Computed values

Compound	Symmetry	Case	Method	Remark	Result
W2C	P-31m	dissolved Nb, rich limits set by the pure elements or spontaneous vacancies, ignoring other compounds	r2SCAN	this method missed its lab check	activation energy for W-vacancy-mediated diffusion at equilibrium under W-rich conditions, referenced to the most stable site 4.44 eV; equilibrium activation energy for diffusion by the W vacancy mechanism, relative to its most stable site (C-rich limit) 4.40 eV
WC	P-6m2	dissolved In, rich limits set by the pure elements or spontaneous vacancies, ignoring other compounds	PBEsol on r2SCAN geometries	the same calculation in r2SCAN missed its lab check	activation energy for W-vacancy-mediated diffusion at equilibrium under W-rich conditions, referenced to the most stable site 10.12 eV; equilibrium activation energy for diffusion by the W vacancy mechanism, relative to its most stable site (C-rich limit) 9.63 eV
WSi₂	I4/mmm, tetragonal	Nb in solid solution, rich limits set by the pure elements or spontaneous vacancies, ignoring other compounds	r2SCAN	this method missed its lab check; may not be converged with the cell's size; this route is in doubt	activation energy for W-vacancy-mediated diffusion at equilibrium under W-rich conditions, referenced to the most stable site 10.32 eV; equilibrium activation energy for diffusion by the W vacancy mechanism, relative to its most stable site (Si-rich limit) 9.39 eV